## H2O* → OH* + H* on acac-precovered Mo(110) (2.3 acac/nm²), 1.75 nm² cell, acac: acetylacetonate
RPBE//rev-vdW-DF2 results
remark: the layer has a lower arrangement that the search missed; the barrier may be too high, as the path starts above the reactants' lowest state; any barrier to entering the layer is left out
energy of the transition state relative to the gas-phase reactant: 0.63 eV

## the reaction CH3CH(CH3)OH* → CH3C(CH3)OH* + H* on Rh(111) precovered with 1.9 (EtCp) per nm², 1.57 nm² cell
optB88-vdW//rev-vdW-DF2 results
remark: the same calculation in rev-vdW-DF2 missed its lab check on clean surfaces' barriers; any barrier to entering the layer is left out
energy of the transition state relative to the gas-phase reactant: 0.06 eV

## the reaction IrH(CO)4* → Ir(CO)4* + H* on Ir(111) precovered with 5.8 NH per nm², 1.03 nm² cell
RPBE//rev-vdW-DF2 results
remark: the layer rearranges into a higher form than its reference, and a lower one may exist
energy of the transition state relative to the gas-phase reactant: -0.60 eV

## reaction Ru(dmbd)(CO)3* → Ru(CH3C(CH2)C(CH2)CH2)(CO)3* + H* on Ru(10-15) precovered with 11.8 H per nm², 1.69 nm² cell, dmbd: 2,3-dimethylbutadiene
rev-vdW-DF2 results
remark: this method missed its lab check on clean surfaces' barriers
energy of the transition state relative to the gas-phase reactant: -1.28 eV